PBEsol gives the (001) surface of argutite (germanium oxide) (4.3 Å thick) a mean nearest-neighbour distance of 1.781 angstrom, a slab thickness between the outermost nuclei of 3.218 angstrom and a shortest nearest-neighbor distance of 1.761 angstrom.
PBE predicts that the (100) surface of Ga2S2Te in I41md (10.8 Å film) (remark: doubtful: the cell's symmetry or starting geometry may have kept it from a lower structure) has a mean nearest-neighbour distance of 2.375 angstrom, a slab thickness between the outermost nuclei of 11.12 angstrom and a shortest nearest-neighbor distance of 2.256 angstrom.
rev-vdW-DF2 gives a sheet of MnPSe3 in R-3 (1 layer) (remark: not the ground state) a net magnetic moment μ of 0.91 μ_B/atom.
PBE gives a (001) film of Mg2Zn (about 10 Å thick ({0001} on the underlying hexagonal axes), with In for the outermost Mg) a work function of 3.96 eV.
r2SCAN gives the (100) surface of IrCoNiSi₆ in I4mm (3.9 Å thick) a DOS within ~0.2 eV of EF of 0.383 states/eV per atom.
LDA gives the (001) surface of perovskite YTiO₃ in Pnma (7.8 Å thick) a surface energy per unit area of 1.59 J m-2.
PBEsol predicts that Si₂CGe in Pmm2 has a unit-cell parameter a of 3.413 angstrom, a unit-cell parameter b of 7.087 angstrom and a lattice constant c of 9.906 angstrom.
PBEsol gives a neutral N vacancy in Sc3AlN in Pm-3m (40-atom cell) an average nearest-neighbor outward relaxation at the defect site of 0.043 angstrom and a largest displacement of a host atom of 0.043 angstrom.
PBE gives ordered Zr₀.₅Ti₀.₅Ni₄As₂ in Cmmm a DOS within ~0.4 eV of EF of 0.768 states/eV per atom.
r2SCAN gives the Cd_{In} defect (site 2 of 4) in ordered In₀.₈Al₀.₂P₀.₄As₀.₆ in R3m (doped with 25% cadmium) a calculated max. energy gap near EF of 0.406 eV and a calculated energy of the lowest unoccupied state relative to the highest occupied state of 0.000 eV.
PBE gives hexagonal close-packed lutetium a DOS within ~0.2 eV of EF of 1.627 states/eV per atom and an average electron speed at the Fermi level of 3.069 10⁵ m/s.
optB88-vdW gives a sheet of TaWS4 in Pmma (1 layer) a DOS within ~0.2 eV of EF of 0.409 states/eV per atom.
PBEsol predicts that the (100) surface of Zn₃S₂Se in Imm2 (3.8 Å thick) has an ionization potential (IP) of 6.05 eV.
PBEsol predicts that a neutral La interstitial in LaCeCl6 in P-6 (24-atom cell, from the pure elements) has a formation energy of 0.36 eV.
PBE+D3(BJ) gives a freestanding sheet of CuSnO₂ in P4mm (2L) a DOS within ~0.2 eV of EF of 0.299 states/eV per atom.
r2SCAN predicts that the Cd_{Ga} defect in Sc₂GaN₃ in P-3m1 (on 1 of 4 sublattice sites) (remark: doubtful: the moment doesn't fit the electron count, so bands are partly filled on this k-mesh) has a cell spin magnetic moment of 0.577 μ_B and a maximum local spin moment of 0.058 μ_B.